Computed values

DFT-PBEsol predicts that Lu3Ni2Ge3 [Cmcm] (r2SCAN structure, axes a < b < c) has a mean Fermi velocity vF of 4.10 ×10⁵ m/s. DFT-PBEsol gives V₈N [P4₂/mnm] (r2SCAN structure) a mean Fermi velocity vF of 2.73 ×10⁵ m/s. LAK predicts that Zr₂Au₂In [P4/mbm] (r2SCAN structure) has a mean Fermi velocity vF of 4.69 ×10⁵ m/s. hybrid DFT (HSE06) gives NiPdP [P6̄2m] (r2SCAN structure) a mean Fermi velocity vF of 5.48 ×10⁵ m/s. DFT (r2SCAN) gives LaSn2 [Cmmm] (r2SCAN structure, axes a < c < b) a mean Fermi velocity vF of 6.84 ×10⁵ m/s. DFT (r2SCAN) gives NbSn₂ [Fddd] (r2SCAN structure, axes a < b < c) a mean Fermi velocity vF of 4.48 ×10⁵ m/s. hybrid DFT (HSE06) gives SrAu₃Ge [P4/nmm] (r2SCAN structure) a mean Fermi velocity vF of 8.88 ×10⁵ m/s. DFT-PBEsol gives SrSnP [P4/nmm] (r2SCAN structure) (remark: without dispersion, so weakly bound layers or chains may lie too far apart) a mean Fermi velocity vF of 8.76 ×10⁵ m/s. DFT-PBEsol predicts that LuPd₂Si₂ [I4/mmm] (r2SCAN structure) has a mean Fermi velocity vF of 6.60 ×10⁵ m/s. DFT-PBEsol predicts that NaTl [P6₃/mmc] (r2SCAN structure) has a mean Fermi velocity vF of 6.31 ×10⁵ m/s. hybrid DFT (HSE06) gives C15 CaPd₂ (r2SCAN structure) a mean Fermi velocity vF of 6.56 ×10⁵ m/s. DFT (r2SCAN) predicts that CrGa₄ [Im3̄m] (r2SCAN structure) has a mean Fermi velocity vF of 4.80 ×10⁵ m/s. r2SCAN + spin-orbit coupling predicts that Hf₅GaSn₃ [P6₃/mcm] (r2SCAN structure) has a mean Fermi velocity vF of 3.80 ×10⁵ m/s. LAK predicts that maslovite (BiPtTe) (r2SCAN structure) (remark: without dispersion, so weakly bound layers or chains may lie too far apart) has a mean Fermi velocity vF of 5.94 ×10⁵ m/s. hybrid DFT (HSE06) predicts that HfPtAl [P6̄2m] (r2SCAN structure) has a mean Fermi velocity vF of 4.72 ×10⁵ m/s. LAK gives Zr₅Sn₃Si [P6₃/mcm] (r2SCAN structure) a mean Fermi velocity vF of 3.97 ×10⁵ m/s. DFT (r2SCAN) predicts that Nb₂Se₃ [P2₁/m] (r2SCAN structure, axes b < a < c) has a mean Fermi velocity vF of 2.90 ×10⁵ m/s. DFT (r2SCAN) gives BaPdSn₃ [I4mm] (r2SCAN structure) a mean Fermi velocity vF of 8.41 ×10⁵ m/s. LAK predicts that LaCoAl₄ [Pmma] (r2SCAN structure, axes b < c < a) has a mean Fermi velocity vF of 3.91 ×10⁵ m/s. hybrid DFT (HSE06) predicts that ZrAl3-type Pd₃In (r2SCAN structure) has a mean Fermi velocity vF of 8.38 ×10⁵ m/s. r2SCAN + spin-orbit coupling gives Cs₂Cu₅Se₄ [Cmcm] (r2SCAN structure, axes a < c < b) a mean Fermi velocity vF of 2.65 ×10⁵ m/s. LAK gives YIr₄B₄ [P4₂/n] (r2SCAN structure) a mean Fermi velocity vF of 3.81 ×10⁵ m/s. hybrid DFT (HSE06) predicts that full-Heusler Ni₂ZrIn (r2SCAN structure) has a mean Fermi velocity vF of 4.63 ×10⁵ m/s. LAK predicts that LaNiSb [P63/mmc] (r2SCAN structure) has a mean Fermi velocity vF of 4.01 ×10⁵ m/s. DFT (r2SCAN) predicts that CaAg₂ [Imma] (r2SCAN structure, axes a < b < c) has a mean Fermi velocity vF of 8.57 ×10⁵ m/s. LAK predicts that NbRu [P4/mmm] (r2SCAN structure) (remark: the lattice has imaginary phonons at 295 K in one or more functionals) has a mean Fermi velocity vF of 5.72 ×10⁵ m/s. DFT (r2SCAN) gives Pd₇Ga₃ [C2/m] (r2SCAN structure, axes b < c < a) a mean Fermi velocity vF of 5.84 ×10⁵ m/s. hybrid DFT (HSE06) gives B2 CaCd [Pm-3m] (r2SCAN structure) a mean Fermi velocity vF of 10.4 ×10⁵ m/s. LAK gives TaOsTe4 [Pmn21] (r2SCAN structure, axes a < b < c) (remark: without dispersion, so weakly bound layers or chains may lie too far apart) a mean Fermi velocity vF of 3.13 ×10⁵ m/s. hybrid DFT (HSE06) gives rock-salt InTe (r2SCAN structure) (remark: without dispersion, so weakly bound layers or chains may lie too far apart) a mean Fermi velocity vF of 11.6 ×10⁵ m/s. DFT (r2SCAN) gives ZrPd₂ [I4/mmm] (r2SCAN structure) (remark: the lattice has imaginary phonons at 295 K in one or more functionals) a mean Fermi velocity vF of 5.23 ×10⁵ m/s. DFT (r2SCAN) predicts that HfVP [Pnma] (r2SCAN structure, axes b < a < c) has a mean Fermi velocity vF of 3.56 ×10⁵ m/s.